Computed values

With MS1, we obtain for 1T-PdTe₂ (-2% [11-20] uniaxial strain) a density of states within about 0.2 eV of the Fermi level of 0.465 states/eV per atom, a mean Fermi velocity of 6.824 10⁵ m/s, an energy relative to the unstrained cell of 2.722 meV/atom and a uniaxial stress, positive in tension of -1.715 GPa.

With LDA, we obtain for trigonal SnTe₂ [P-3m1] a density of states within about 0.2 eV of the Fermi level of 0.536 states/eV per atom.

Calculations on AlB2 [P6/mmm] with r²SCAN yield a density of states within about 0.2 eV of the Fermi level of 0.115 states/eV per atom.

With vdW-DF-cx, we obtain for tetragonal HfAlC₂ [P4/mmm] (+2.4% [001] uniaxial strain) a density of states within about 0.2 eV of the Fermi level of 0.610 states/eV per atom, a mean Fermi velocity of 4.312 10⁵ m/s, an energy relative to the unstrained cell of 5.698 meV/atom and a uniaxial stress, positive in tension of 6.989 GPa.

With optB88-vdW, we obtain for tetragonal MgY₂Cu [P4/mmm] a density of states within about 0.2 eV of the Fermi level of 1.056 states/eV per atom and a mean Fermi velocity of 2.735 10⁵ m/s.

With HSE, we obtain for Ag3Zn [I4/mmm] a density of states within about 0.2 eV of the Fermi level of 0.237 states/eV per atom and a mean Fermi velocity of 15.55 10⁵ m/s.

Calculations on rhombohedral Sc₄Au₃In [R-3m] (+1% (10-10) biaxial strain) with GGA-PBEsol yield a density of states within about 0.2 eV of the Fermi level of 0.822 states/eV per atom, an energy relative to the unstrained cell of 1.966 meV/atom and a mean in-plane stress, positive in tension of 1.512 GPa.

Calculations on Zr8Pd [I4/mmm] (on the lattice of Ta8Pd) with HISS yield a density of states within about 0.2 eV of the Fermi level of 0.982 states/eV per atom.

With HSE, we obtain for Pt2Cu [I4/mmm] a density of states within about 0.2 eV of the Fermi level of 0.720 states/eV per atom and a mean Fermi velocity of 5.289 10⁵ m/s.

Calculations on tetragonal TaMoRu₃Co₃ [P4mm] with r²SCAN yield a density of states within about 0.2 eV of the Fermi level of 0.768 states/eV per atom.

With optB88-vdW, we obtain for orthorhombic Ca₂CuO₃ [Immm] (+1% (100) biaxial strain) a density of states within about 0.2 eV of the Fermi level of 0.122 states/eV per atom.

Calculations on tetragonal BaCaGa [I4mm] with HSE yield a density of states within about 0.2 eV of the Fermi level of 0.685 states/eV per atom and a mean Fermi velocity of 4.492 10⁵ m/s.